Computed values

RbBeF3 (space group P212121)
functional: SCAN+rVV10
remark: doubtful: it includes the strain energy of another functional's geometry
energy of formation: -3.4 eV per atom

orthorhombic ZrRh (space group #63)
functional: PET-OMAD-S (machine-learned potential)
energy of formation: -0.8 eV per atom

orthorhombic NaLiAg4Cl6 (space group #65)
functional: MS-PBEl
energy of formation: -0.8 eV per atom

tetragonal Ti2Ni2Al (space group #127)
functional: DFT-PBEsol
energy of formation: -0.5 eV per atom